With r2SCAN meta-GGA, we obtain for LaMgPt (P-62m, no. 189) a calculated band gap of 0.0 eV.
With HSE06 hybrid DFT, we obtain for Rb2Sn2O3 (I213) a calculated band gap of 2.1 eV.
With HSE06 hybrid DFT, we obtain for NaLiMgSe2 (P3m1) a calculated band gap of 3.1 eV.
Calculations on BaSbS₃ (P2₁/c, no. 14) with HSE06 hybrid DFT yield a calculated band gap of 0.5 eV.
Calculations on DyLuS₃ (Pnma, no. 62) with r2SCAN meta-GGA (remark: 4f levels left out) yield a calculated band gap of 1.0 eV.
With r2SCAN meta-GGA, we obtain for TmScPt (Pnma, no. 62) (remark: 4f levels left out) a calculated band gap of 0.0 eV.
With DFT (PBE), we obtain for NaCl-type ThS a calculated band gap of 0.0 eV. In experiments on it, the band gap is 0 eV (a metal, no gap).
With r2SCAN meta-GGA, we obtain for InTiAsO₆ (P312, no. 149) a calculated band gap of 2.7 eV.
Calculations on PbMoO₄ (P2₁3, no. 198) with HSE06 hybrid DFT yield a calculated band gap of 5.1 eV.
Calculations on Tl₂CuAlS₃ (Cm, no. 8) with HSE06 hybrid DFT yield a calculated band gap of 1.3 eV.
With HSE06 hybrid DFT, we obtain for CuTe2I (P21/c) a calculated band gap of 1.5 eV. Experiment gives it an optical gap of 1.2 eV (single crystal, 298 K, spectral reflectance).
With DD-RSH-CAM with spin-orbit coupling, we obtain for La₂HfSe₅ (Pnma, no. 62) a calculated band gap of 1.3 eV.
With r2SCAN meta-GGA, we obtain for TlZn₂₅PS₂₅ (R3, no. 146) a calculated band gap of 2.2 eV.
With an optimally tuned hybrid, we obtain for portlandite Ca(OH)₂ a calculated band gap of 8.2 eV.
With HSE06 hybrid DFT, we obtain for RbK₃S₄ (C2, no. 5) a calculated band gap of 3.1 eV.
With r2SCAN meta-GGA, we obtain for TbRu₂Si₂ (I4/mmm, no. 139) (remark: 4f levels left out) a calculated band gap of 0.0 eV.